DFT results

bilayer of GaSe-type Ga2SeTe (Se-Ga-Ga-Te from the bottom) sliding from AbbA BccB to AbbA CaaC stacking, bottom-up stacking notation, uppercase anions by r²SCAN+rVV10 (remark: not checked against measurements) → sliding barrier (out of AbbA CaaC stacking) 13.48 meV per unit cell